Q: What does DFT (r2SCAN) give for WLa₃O₆Cl₃ (P6₃/m)?
A: The rms thermal displacement of Cl atoms parallel to c at 298 K is 0.091 Å and the rms displacement of Cl perpendicular to c at 298 K is 0.098 Å.

Q: What does HSE06 + spin-orbit coupling give for AlCuTeS (I2₁2₁2₁)?
A: The S_undoped(900 K) is -456 μV K⁻¹.

Q: What does HSE06 + spin-orbit coupling give for AgPSe₃ (C2/m)?
A: The n_i at 900 K is 2.9e+16 cm⁻³.

Task: estimate the HSE06 + spin-orbit coupling result for Sn₂Ba₄O (P2₁/m).
Answer: intrinsic Seebeck coefficient at 300 K with DOS scattering 3 μV K⁻¹, intrinsic Seebeck coefficient at 600 K with DOS scattering 32 μV K⁻¹ and intrinsic Seebeck coefficient at 900 K with DOS scattering 36 μV K⁻¹

Q: What does r²SCAN+U give for WMnO₃ (R-3) (remark: has imaginary modes)?
A: The most imaginary phonon frequency is -207 cm-1 and the high-frequency edge of the phonon DOS is 677 cm-1.

Task: estimate the DFT (r2SCAN) result for SrLaCuS3 (Pnma) (remark: without LO-TO splitting).
Answer: highest-frequency Γ mode without LO–TO splitting 299 cm-1

Task: estimate the r²SCAN+U result for ReCr₂O₆ (P4₂/mnm) (at 300 K).
Answer: κ_ph 39 W/mK, isotopically pure lattice thermal conductivity 39 W/mK, lattice thermal conductivity of a polycrystal with 100 nm grains 16 W/mK, thermal diffusivity due to phonons 14 mm²/s, C_V per unit volume 2.85 MJ/(m³ K) and C_v-weighted anharmonic phonon linewidth as % of frequency 0.61

Task: estimate the DFT (r2SCAN) result for HfMgSr₂S₅ (Cmc2₁).
Answer: frequency of the highest polar LO mode 436 cm-1

Task: estimate the HSE06 + spin-orbit coupling result for holes in AgIn2PSe2 (I-4m2).
Answer: maximum S²σ/τ at 300 K 9.7 ×10¹⁰ W/(m K² s), maximum S²σ/τ at 600 K 33 ×10¹⁰ W/(m K² s) and maximum S²σ/τ at 900 K 56 ×10¹⁰ W/(m K² s)

Task: estimate the r²SCAN + spin-orbit coupling result for hole transport in Cd₅HgO₆ (C2/m) (remark: The undoped crystal's own electrons and holes change the coefficient by 10 μV/K or more up to 10²¹ per cm³ at 300 K, up to 10²¹ at 600 K and up to 10²¹ at 900 K, and the second set's often at heavier doping and lower temperature too. Those values hang on the overlap, and on giving electrons and holes the same relaxation time. r2SCAN can close a real gap).
Answer: S at carrier concentration 1e+18 cm⁻³ and T = 300 K 3 μV K⁻¹, S at carrier concentration 1e+19 cm⁻³ and T = 300 K 6 μV K⁻¹, S at carrier concentration 1e+20 cm⁻³ and T = 300 K 28 μV K⁻¹ and S at carrier concentration 1e+21 cm⁻³ and T = 300 K 98 μV K⁻¹

Task: estimate the r²SCAN + spin-orbit coupling result for conduction-band electrons in NbLa₃O₇ (Pnma).
Answer: maximum S²σ/τ at 300 K 12 ×10¹⁰ W/(m K² s), maximum S²σ/τ at 600 K 22 ×10¹⁰ W/(m K² s) and maximum S²σ/τ at 900 K 33 ×10¹⁰ W/(m K² s)

Task: estimate the r²SCAN+rVV10 result for SiAsTe₃ (R-3).
Answer: √⟨u²⟩ per Cartesian component for Si at 0 K 0.053 Å, √⟨u²⟩ per Cartesian component for As at 0 K 0.052 Å and √⟨u²⟩ per Cartesian component for Te at 0 K 0.042 Å

Task: estimate the DFT (r2SCAN) result for CuAgF₆ (R-3) (at 600 K).
Answer: median phonon mean free path for heat conduction 12 nm, median speed of heat-carrying phonons 3.0 km s⁻¹ and median relaxation time of heat-carrying phonons 3.9 ps

Q: What does HSE06 + spin-orbit coupling give for holes in Sn3O4 (Pbam)?
A: The maximum S²σ/τ at 300 K is 7.9 ×10¹⁰ W/(m K² s), the maximum S²σ/τ at 600 K is 19 ×10¹⁰ W/(m K² s) and the maximum S²σ/τ at 900 K is 27 ×10¹⁰ W/(m K² s).

Q: What does r²SCAN+U+rVV10 and HSE06 give for MnZrF₆·5H₂O (C2) (remark: signs depend on the cell's orientation)?
A: The piezoelectric stress coefficient e34 is -0.11 C/m2 and the piezoelectric stress coefficient e36 is -0.09 C/m2.

Task: estimate the DFT (r2SCAN) result for InMg₂SbO₆ (R3) (at 300 K).
Answer: third-order force as a percentage of the second-order force for classical thermal displacements 14, percentage of the inverse lifetime of heat-carrying phonons due to four-phonon collisions 3 and percentage of κ_lat carried by phonon coherences 2